We ran LDA on r²SCAN+rVV10 geometries on an unsupported (110) nanosheet comprising 6 cationic layers of t-Hf0.5Zr0.5O2 (P42/nmc) (indexed on a 3.6 × 3.6 × 5.2 Å cell, Hf and Zr in alternate planes, with 1 × (O added as a peroxide) on each face per 26 Å² cell) (remark: not checked against measurements) and found that its energy of the crystal that it was cut from relative to the bulk monoclinic (P21/c) phase is 84.7 meV per cation. We ran one-shot HSE06 on r²SCAN+rVV10 orbitals and geometries on an unsupported (101) nanosheet comprising 5 cationic layers of t-HfO2 (P42/nmc) (indexed on a 3.6 × 3.6 × 5.2 Å cell, with 4 × (O replaced by 2 F) on each face per 45 Å² cell) (remark: not checked against measurements) and found that its energy of the crystal that it was cut from relative to the bulk monoclinic (P21/c) phase is 155.5 meV per cation. When an unsupported (101) nanosheet comprising 12 cationic layers of orthorhombic Pca21-ZrO2 (polar axis c, bare, faces named by its polarization as cut) is calculated with one-shot HSE06 on r²SCAN+rVV10 orbitals and geometries (remark: not checked against measurements), the energy of the crystal that it was cut from relative to the bulk monoclinic (P21/c) phase is 62.4 meV per cation.